We ran r2SCAN meta-GGA on CrNi6Sb (No. 123) and found that its lattice parameter a is 3.626 angstrom, its c lattice constant is 7.175 angstrom, its volumetric mass density is 9.258 g/cm3 and its avg. NN distance rNN is 2.510 angstrom. We ran r2SCAN meta-GGA on Sr2WTiO6 (C2/m) (-0.8% uniaxial strain along [100]) and found that its average volume per atom is 12 Å³ per atom. We ran DFT (PBEsol) on K2CuAgHf2Se6 (No. 38) and found that its enthalpy of formation is -1.1 eV atom⁻¹. We ran r2SCAN meta-GGA on ZrTaMo2S8 (No. 25) and found that its density of states within about 0.4 eV of the Fermi energy is 0.469 states/eV per atom. When IrRh6In (No. 123) is calculated with HSE06 hybrid DFT, the average volume per atom is 14 Å³ per atom. When LuScNb2Si2 (Pmma) is calculated with HSE03 (remark: doubtful: it includes the strain energy of another functional's geometry), the energy per atom referenced to the P4mm atomic arrangement is 1.444 meV per atom. When zircon-type BiVO4 is calculated with PBE0, the calculated band gap is 4.5 eV. When Cu2ZnSiS2Se2 (No. 42) is calculated with MS2 (remark: doubtful: it includes the strain energy of another functional's geometry), the enthalpy of formation is -0.4 eV atom⁻¹.